First-principles data

[HSE03] AlCa3O (Pm-3m), -1% [110] uniaxial strain: computed E_g = 0.0 eV
[HSE06] Mn2PtGe (P4/mmm), -3.6% uniaxial strain along [100], other dimensions held: computed E_g = 0.0 eV
[HSE06] Ag3BiS2Te2 (C2): computed E_g = 0.0 eV
[LDA] ordered Rb0.5K0.5Br (Fm-3m), keeping the RbKCl2 lattice: computed E_g = 4.7 eV
[r²SCAN+D3(BJ)] ZrHfSe3Te (P3m1), uniaxial [1-100] strain of -2.25%, laterally clamped: computed E_g = 0.0 eV
[HSE06] Al3BP3As (Pmm2), -1.5% biaxial strain parallel to (001): computed E_g = 1.2 eV
[evGW0@r²SCAN] Ge2Nb2O7 (C2/m): computed E_g = 2.9 eV
[r2SCAN] WNbC2 (Pmm2): computed E_g = 0.0 eV